Simulation summary

formula; space group; case; method; remark; result
cubic In2O3; -; vanadium incorporated on the In sublattice, charge +1, spin 1/2, on the In site with 6 O at a mean 2.19 Å, about C2 symmetry, nucleus: In with 6 O at 2.13 to 2.26 Å, 3.35 Å from the atom with the most spin, mean of 2 alike; HSE06; -; "net spin on the atom (in its Voronoi cell) 0.005 electrons; net s spin on the atom (in its PAW sphere) 0.004 electrons; net p spin on the atom (in its PAW sphere) 0.002 electrons"
alpha-cristobalite SiO2 (101) surface carrying 4.9 × 10¹⁴ single silanols/cm²; -; band of the antisymmetric Mo-Cl stretch of Cl bonded to Mo (one mode per cell) at the reacting site before the step O-MoCl4* + BEt3 → O-MoEtCl3* + BEt2Cl (earlier: MoCl5 binds at O-H and loses Cl as HCl), simulation cell of 1.6 nm²; PBEsol; "such values missed their lab check in r2SCAN+rVV10; less sure, as it couples to atoms that were held"; harmonic wavenumber 434 cm-1
alpha-Al2O3; #167; nearest-neighbor Zn(Al)–C(Al) pair, charge +2, spin 1, about C1 symmetry, nucleus: O with 4 Al at 1.86 to 2.03 Å, 2.54 Å from the atom with the most spin; r2SCAN on HSE06 geometries; in a test radical the isotropic part was over 25% off the all-electron value; "isotropic ¹⁷O hyperfine coupling a -7.04 MHz; axial ¹⁷O hyperfine coupling b (A∥ = a + 2b) -7.43 MHz"
N vacancy near the interface of Si3N4 deposited on the polar faces of Al0.25Ga0.75N; -; 5.9 Å into the Al0.25Ga0.75N from interface 2, the N face, (000-1), of Al0.25Ga0.75N against Si3N4, at a site bonded to 2 Al + 2 Ga, Fermi level at the VBM of Al0.25Ga0.75N, against N2 molecules; HISS; "one site in one model; not checked against measurements"; "formation energy (charge +1) 1.57 eV; formation energy (charge 0) 5.49 eV; formation energy (charge -1) 9.51 eV"
CH3CH(CH3)NCH2 adsorbed on the (100) facet of NiAl with Al as the terminating layer; -; -; rev-vdW-DF2; this method missed its lab check; "adsorption energy (negative if bound) -2.76 eV; formation energy (against CH4(g), NH3(g) and H2(g)) 1.42 eV"
4H-SiC; -; nearest-neighbor Si(C)–Ga(Si) pair, 4H polytype, charge 0, Cs symmetry, local vibrational mode: the highest of 2, in a phonon gap; r2SCAN; -; "share of the mode's kinetic energy (on the defect's Si) 0.45; share of the mode's kinetic energy (on a Si 2.15 Å from the defect's Si, the higher in share of 2 such) 0.22; share of the mode's kinetic energy (on a Si 2.15 Å from the defect's Si, the lower in share of 2 such) 0.19; angle of the motion from the c axis (for the defect's Si) 28 degrees"
reaction RhCp(CO)2* → Rh(cyclo[CCHCHCHCH])(CO)2* + H* on Rh(211) precovered with 7.3 CO per nm²; -; A = 1.78 nm²; r2SCAN+rVV10//rev-vdW-DF2; "the same calculation in rev-vdW-DF2 missed its lab check on clean surfaces' barriers; the barrier may be too high, as the path starts above the reactants' lowest state; the clean surface was searched harder than the layer; the slab's lower magnetic state isn't used"; energy of the transition state less that on the clean surface, both relative to the gas 1.86 eV
Co atom occupying the B lattice site of a freestanding h-BN single layer; -; -; HSE06; "depends on the cell's size; a hybrid suits the metal reservoir poorly; not checked against measurements"; formation energy when neutral (from hcp Co and α-B) 6.10 eV
tetragonal RuO2; #136; F(i) defect, secondary low-lying site, F bonded to 2 Ru and 4 O, O sublattice distorted off its ideal sites, 1.19 Å from the nearest unrelaxed O site; r2SCAN+rVV10 on rescaled r2SCAN geometries; "not checked against measurements; run without spin, though r2SCAN would give the crystal moments"; "relative energy (above r2SCAN's most stable site, which has F next to 3 Ru and 4 O, host O displaced off the lattice sites; without zero-point energy) 0.07 eV"
gas-phase protolysis Nb((CH3)3CN)(N(CH3)2)3 + N2H4 → Nb((CH3)3CN)(N(CH3)2)2(NH2NH) + HN(CH3)2; -; -; PW6B95-D3(BJ)//ωB97X-D3(BJ); the same calculation in ωB97M-V missed its lab check on activation energies; activation enthalpy at 298 K (from separated reactants, singlet path) 11.4 kJ/mol
an O vacancy near the interface of amorphous Al2O3 on monolayer WSe2; -; 5.8 Å into the amorphous Al2O3 from interface 1, total charge +1, reaction: H in the O vacancy → the vacancy + H on a nearby anion; HSE06+D3(BJ) + transition-state theory with a kT/h prefactor; "one path at one site in one model; not checked against measurements"; "log10 of the zero-point-corrected forward rate per second (at 125 °C) -21.5; log10 of the zero-point-corrected forward rate per second (at 400 °C) -7.2"
N vacancy near the interface of SiO2 deposited on the polar faces of Al0.25Ga0.75N; -; 3.9 Å into the Al0.25Ga0.75N from interface 1, the metal face, (0001), of Al0.25Ga0.75N against SiO2, total charge +2, reaction: H in the N vacancy → the vacancy + H on a nearby anion; r2SCAN; "one path at one site in one model; not checked against measurements"; forward barrier 2.08 eV
amorphous phase of CaMgSi2O6; -; reaction Ca-O + NH3 → Ca-NH2 + H-O of one molecule with one Ca-O bond, at one 2.36 Å bond picked as typical, with the attacked Ca bonded to 6 O, and the leaving O to 1 Si, 1 Mg and 1 Ca at angles of 104° and 129° to the bond, at the transition state; r2SCAN+rVV10; "a learned potential made the glass; other bonds change too; the attacked bond doesn't fully break"; "Bader charge of the attacked Ca 1.62 e; Bader charge of the leaving O -1.54 e; Bader charge of the molecule's N -1.57 e; Bader charge of the transferred H 0.64 e"
T-phase (P42/nmc) HfO2 (101) film with 5 layers of metal ions and vacuum on both sides; -; indexed with a = 3.6 Å, b = 3.6 Å, c = 5.2 Å, coverage of 4 HF per 45 Å² on each surface; r2SCAN+rVV10; "not checked against measurements; the bare film is only metastable; it may have no barrier to the lower form; only metastable"; energy change from the bare film (per HF taken up, negative if favorable) -1.751 eV
gaseous InMe2(NMe2); -; name: (dimethylamido)dimethylindium; G0W0@ωB97X-D3(BJ)//ωB97X-D3(BJ); not checked against measurements; "binding energy of occupied level 14 (counted from the highest, with levels of like energy grouped) 23.7 eV; binding energy of occupied level 15 (counted from the highest, with levels of like energy grouped) 23.8 eV; binding energy of occupied level 16 (counted from the highest, with levels of like energy grouped) 26.8 eV"
wurtzite GaN; #186; nearest-neighbor v(N)–Mn(Ga) pair, charge +1, spin 2, about Cs symmetry, nucleus: Ga with 4 N at 1.94 to 1.98 Å, 3.25 Å from the atom with the most spin; HSE06; -; "quadrupole coupling eQVzz/h of ⁶⁹Ga 10.5 MHz; field-gradient asymmetry η 0.22; net spin on the atom (in its Voronoi cell) 0.007 electrons; net s spin on the atom (in its PAW sphere) 0.004 electrons; net p spin on the atom (in its PAW sphere) 0.005 electrons"
wurtzite CdSe; P63mc; interstitial Pt, with the pure elements as reservoirs; r2SCAN+rVV10 with HSE06 band edges; "a lower state may be missing; not checked against measurements"; "formation energy with Fermi level in mid gap 1.72 eV; most stable charge with Fermi level in mid gap 0.00 e"
free-standing (100) slab of polar orthorhombic (Pca21) Hf0.5Zr0.5O2 with 6 cation layers; -; polarization along c, layer-ordered Hf/Zr, 1×2 surface cell, clean faces, 1 Zn on Hf sites and 1 O vacancy per 51 Å², dopants in the surface cation layer on the side whose vacuum level was lower in the undoped film; r2SCAN+rVV10; not checked against measurements; "mean effective coordination number of Zn 3.4; mean bond length of Zn 1.926 Å; mean Bader charge of Zn 1.27 e; shortest distance from Zn to O vacancy 2.73 Å; mean change in the bond vectors far from the dopants 0.02 Å"
amorphous In-Ga-Zn-O (In:Ga:Zn = 10:1:1); -; "In atom (neighbours O at 2.11, 2.16, 2.18 and 2.22 Å; H at 1.76 Å; nearest metal In at 3.09 Å; 1.76 Å from the defect) at an O vacancy with one H 2.3 Å away (charge -1; as H on metal; the missing O was bonded to 3 In; the metals nearest to the vacant site are In at 1.5 Å, In at 1.9 Å, In at 2.3 Å, In at 3.1 Å and In at 3.5 Å)"; r2SCAN; "not checked against measurements; a learned potential made the glass; it may ionize in a larger cell; metals trap two of the electrons, and in HSE06 such forms are almost never as stable as charge +1; without the cell's charged background, about 0.2 eV higher per unit of positive charge; with the core hole its sign may differ"; "initial-state In 1s binding-energy shift (relative to its element's mean in the defect-free film) 0.03 eV; initial-state In 1s binding-energy shift (relative to the same atom without the defect) 0.21 eV"
amorphous In-Zn oxide (In:Zn = 1:2); -; "Zn atom (neighbours O at 2.03, 2.06, 2.11 and 2.28 Å; H at 1.65 Å; nearest metal Zn at 2.80 Å; 1.65 Å from the defect) at an O vacancy holding one H (charge -1; as H on metal; the missing O was bonded to 4 Zn; nearest metals Zn at 1.7 Å, Zn at 1.8 Å, Zn at 2.3 Å, Zn at 3.2 Å and Zn at 3.4 Å)"; r2SCAN; "such values missed their lab check; a learned potential made the glass; it may ionize in a larger cell; metals trap two of the electrons, and in HSE06 such forms are almost never as stable as charge +1; includes a lasting rearrangement of the glass"; "quadrupole coupling C_Q of ⁶⁷Zn -16.4 MHz; field-gradient asymmetry η 0.45"
amorphous phase of Zn2SiO4; -; reaction Zn-O + NH3 → Zn-NH2 + H-O of one molecule with one Zn-O bond, for a single typical 1.98 Å bond, target Zn 4-fold coordinated by O, leaving O attached to 1 Si and 2 Zn at 100° and 121° to the bond; transition-state theory on r2SCAN+rVV10; "not checked against measurements; a learned potential made the glass; other bonds change too; includes the molecule's move from another atom, where it may react more easily; the attacked bond doesn't fully break; no tunnelling or back reaction"; "log10 of the prefactor in s⁻¹ (including the zero-point term, 25 °C) 13.6; log10 of the prefactor in s⁻¹ (including the zero-point term, 400 °C) 13.2; log10 of the prefactor in s⁻¹ (including the zero-point term, 900 °C) 13.1"
zircon-type HfSiO4; -; Cu(Hf) defect, charge 0, spin 3/2, about Cs symmetry, nucleus: Cu with 6 O at 1.98 to 2.18 Å, part of the defect and with the most spin; DD-PBE0 on HSE06 geometries; "a lower, rearranged state exists; the ground state is unsure"; net spin on the atom (in its Voronoi cell) 1.096 electrons
hexagonal Ta2AlC; #194; Fe diffusion by exchange with a vacancy, substitutional on the Al site, paired with V_Al; optB86b-vdW on r2SCAN geometries; not checked against measurements; solute-vacancy binding energy (positive if they attract) -0.11 eV
zircon (ZrSiO4); -; nearest-neighbor v(Si)–F(O) pair, minimum-energy configuration at every charge state; r2SCAN; "the supercell may bias an open shell's anisotropy; not checked against measurements"; "lowest principal value of the elastic dipole (positive if it expands the crystal) (charge 0) -0.1 eV; middle principal value of the elastic dipole (positive if it expands the crystal) (charge 0) 3.5 eV; highest principal value of the elastic dipole (positive if it expands the crystal) (charge 0) 7.6 eV"